{"compound": "SiH(NMe2)3 adsorbed on fluorinated rutile TiO2(110), with 5.2 terminal F and 5.2 bridging F per nm²", "system": "non-dissociative adsorption, θ = 0.87 nm⁻²", "method": "r²SCAN+rVV10", "remark": "the gap nearly closes, so it's sensitive to the cell and method; the surface is metastable, as it has a lower form; at best metastable, as a reacted form is lower in r2SCAN+rVV10", "shortest non-bonded adsorbate H to surface Ti distance [angstrom]": 3.30, "largest Si-N bond length change upon adsorption [angstrom]": 0.021}